Computed values

According to hybrid DFT (HSE06), C incorporated on the Si sublattice adjacent to an O self-interstitial (C_Si–O_i) in α-quartz SiO2 (charge -1, spin 1/2, about C1 symmetry, nucleus: O with 2 Si at 1.58 to 1.71 Å, 2.34 Å from the atom with the most spin) (remark: this charge is never the stable one) has a principal ¹⁷O hyperfine value (smallest in size) of -9.40 MHz, a principal ¹⁷O hyperfine value (middle in size) of -9.60 MHz, a principal ¹⁷O hyperfine value (largest in size) of -30.5 MHz and a core-polarization part of the isotropic ¹⁷O hyperfine coupling of 5.21 MHz.